With PBEsol on rescaled r2SCAN geometries, we obtain for an interstitial boron atom paired with a substitutional chlorine atom on the copper site in Cu [Fm-3m, No. 225] (supercell: 108 sites, separation: 1.95 Å, shared host neighbors: none, Cu neighbors of B: 5) (remark: not checked against measurements; the lone B has another site of nearly the same energy) an Eb (positive if bound) of -0.069 eV.